Calculated properties

When sodium niobium selenide (Na3NbSe4) [P-43m, #215] is calculated with r2SCAN+rVV10, the energy separation between the two highest valence bands is 0.00 eV. We ran r²SCAN on Ba2ZnSn7 intermetallic [P-4m2, #115] and found that its ε2^inter(3 eV) is 15 and its ε2^inter(5 eV) is 5.3. When Gd3CCl3 [I4132] is calculated with r²SCAN, the shear modulus G is 34.7 GPa, the Young modulus is 85.3 GPa, the Poisson ratio is 0.23, the volumetric mass density is 6.24 g/cc, the bulk modulus is 52.6 GPa and the AU is 0.74. When double perovskite LiPr2RuO6 is calculated with r2SCAN shifted to the HSE06 gap, the refractive index at 589 nm at 3° to the c axis is 2.38, the n (λ = 589 nm, E at 39° to a) is 2.43 and the index of refraction at 589 nm along a principal axis tilted 21° from b is 2.47. When C9H5ClN2OS [P-1] is calculated with r2SCAN+rVV10 shifted to the HSE06 gap, the direct absorption edge (α = 1 μm⁻¹) is 4.27 eV, the computed onset energy in excess of the band gap Eg is 0.00 eV, the direct absorption edge (α = 10 μm⁻¹) is 4.29 eV, the direct optical absorption coefficient α at λ = 589 nm is 0.00 per μm and the theoretical maximum power conversion efficiency of a 0.5 μm thick solar cell from direct absorption is 0.0 %. We ran r²SCAN on MgNiIn2 intermetallic [Cmcm, #63] and found that its real part ε1 of the complex permittivity for 633 nm light is 1.9 and its ε″(633 nm) is 23. We ran r2SCAN+rVV10 on La6SbAs3P2 [C2/m, #12] and found that its E_form is -1.75 eV per atom. When sodium palladium iridium fluoride (Na2PdIrF8) [P-1, #2] is calculated with r²SCAN, the volume per atom is 14.0 Å3/atom.